DFT results

Formula, Space group, Functional, Result
Mg5PtAg4, P4/mmm, DFT (r2SCAN), ΔE_f -0.3 eV per atom
triclinic ScTaNb4, "P-1, triclinic", DFT (r2SCAN), average volume per atom 19 Å³ per atom
orthorhombic MnNp2N3, "Immm, orthorhombic", DFT (r2SCAN), EFG V_zz (Mn) -5.10 ×10²¹ V/m²; quadrupole asymmetry parameter for manganese 0.40; Mn quadrupolar coupling magnitude 40.7 MHz; maximum manganese nuclear quadrupole resonance (NQR) frequency 11.8 MHz
tetragonal Sr2AlWO6, "I4/mmm, tetragonal", r²SCAN+U, EFG V_zz (Sr) -1.89 ×10²¹ V/m²; quadrupole asymmetry parameter for strontium 0.00; Sr quadrupolar coupling magnitude 13.9 MHz; maximum strontium nuclear quadrupole resonance (NQR) frequency 2.32 MHz; EFG V_zz (Al) 0.48 ×10²¹ V/m²; quadrupole asymmetry parameter for aluminum 0.00